Computed values

C6H6Se4 in P2_1, No. 4, at p = 1 GPa by DD-r²SCANH+SOC → theoretical smallest direct gap 2.114 eV
CSe2 in Pna2_1, No. 33 by LAK → theoretical smallest direct gap 2.504 eV
SnHg2GeSb3P in P1, No. 1, at p = 4 GPa by HSE (remark: doubtful) → theoretical smallest direct gap 0.543 eV
Sb2Si3S9 in P63/m, -1% biaxial strain in the (0001) plane by r²SCAN+D3(BJ) → theoretical smallest direct gap 2.317 eV
ordered Sr0.5Ca0.5O in R-3m, No. 166, biaxially strained by +2% in the (0001) plane, cell otherwise fixed by r²SCANh → theoretical smallest direct gap 4.971 eV
CF4 in C2/c, No. 15 by PBEsol+D3(BJ) → theoretical smallest direct gap 9.557 eV
K2NiF4-type Ca2GeO4 by DD-RSH-CAM → theoretical smallest direct gap 7.132 eV, median energy of the optical transitions 12.97 eV
rhombohedral GaLaO3, at p = 4.5 GPa by HSE → theoretical smallest direct gap 5.907 eV [lab value: GaLaO3 (orthorhombic perovskite, Pnma) at ambient pressure: band gap 4.4 eV]
Xe in Fm-3m, No. 225, at p = 4 GPa by mTASK → theoretical smallest direct gap 10.81 eV [lab value: Xe (solid, Fm-3m) at ambient pressure: band gap 9.3 eV (55 K)]
orthorhombic CsPbBr3 in Pnma, +1% uniaxial strain along [001] by HSE → theoretical smallest direct gap 3.882 eV
CuLa3SiSe7 in P6_3, No. 173 by N12 → theoretical smallest direct gap 1.682 eV
C10H10O4Te2 in P-1, No. 2 by MVS → theoretical smallest direct gap 3.246 eV